DFT results

4H-SiC (space group P63mc), substitutional Ca impurity at the Si site, at a cubic (k) Si lattice site, total spin moment 1 μB in the +1 charge state and 2 μB in the 0 charge state
functional: DD-r²SCAN
remark: the spin is unsure; may be a broken-symmetry spin state
transition level above valence band (+1/0): 0.77 eV
transition level below conduction band (+1/0): 2.74 eV

third transition state in the aqueous cleavage of the Si-C bond of SiF3-CH3 (a cluster model of a low-k organosilicate) by water, 4 further explicit waters, in pure water, associative path; at this point: Si-C breaks and H transfer
functional: ωB97M-V/SMD//B3LYP-D4
Si-C Wiberg bond order (bond to the leaving group): 0.42
intrinsic atomic orbital charge on the central Si: 1.98 e
intrinsic atomic orbital charge on the leaving C: -0.87 e

cubic CdS (space group F-43m), glide on (111) with slip vector 1/6[11-2], glide set, on the plane adjacent to a pre-existing intrinsic stacking fault, as in twinning
functional: PBEsol on r²SCAN geometries
remark: not checked against measurements
unstable stacking fault energy (relaxed only along the normal, relative to the perfect crystal): 629 mJ/m²
fault energy after the whole slip (relaxed only along the normal, relative to the perfect crystal): -4.6 mJ/m²

isolated Ni atom on substrate-free 1H-WS2 single layer with a through-thickness S divacancy, one S atom missing from each face at the same lateral site, adsorption geometry, 79-atom sheet under periodic boundary conditions
functional: HSE06+rVV10 on r²SCAN+rVV10 geometries
highest filled level relative to the vacuum (on the atom's side): -6.03 eV
lowest empty level relative to the vacuum (on the atom's side): -4.10 eV